First-principles data

compound & system & functional & Si(central)–O(leaving) Wiberg index \\
\hline
first intermediate in the aqueous cleavage of the Si-O bond of SiF2-O in the ring SiF2O(SiH2O)2 (a cluster model of strained SiO2) by H3PO4 & 3 further explicit waters, etchant at 1 mol/L, associative path; at this point: adduct & ωB97M-V/SMD//B3LYP-D4 & 0.66 \\